crystal; space group; system; theory; remark; result
monoclinic ordered Ga0.75Al0.25As; Cm; (010) surface plane, 6.1 Å film; PBE; -; "mean nearest-neighbour (NN) spacing 2.481 Å; z_max − z_min of the slab's atomic positions 4.561 Å; min. internuclear distance 2.458 Å"
nickeline (NiAs); P63/mmc; neutral As vacancy, 32-atom cell, Ni-rich; r2SCAN; doubtful: it includes the strain energy of another functional's geometry; formation enthalpy 0.91 eV
Ge3SSeTe; Cm; neutral O interstitial, 24-atom cell, from the pure elements; LDA; doubtful: it includes the strain energy of another functional's geometry; formation enthalpy -0.98 eV
orthorhombic Si7Sb; Amm2; middle pair; r2SCAN; -; "computed width of the largest electronic gap close to EF 0.264 eV; computed energy gap between occupied and unoccupied states 0.000 eV"